DFT results

| Compound | Case | Theory | Remark | Total binding energy of the two coadsorbed reactants relative to the free molecules and surface (negative if bound) [eV] |
|---|---|---|---|---|
| α-quartz SiO2(0001) with 9.7 F per nm² | etch step (*O)SiF3 + HF(g) + HF(g) → *OH + HF(g) + SiF4(g) (HF breaking the last Si-O back bond, with a second HF as the proton's relay; once the site has reacted with 1 HF), 1.44 nm² cell | rev-vdW-DF2//r²SCAN+rVV10 | not checked against measurements; a lower adsorbed state, with the proton already passed, may exist | -0.55 |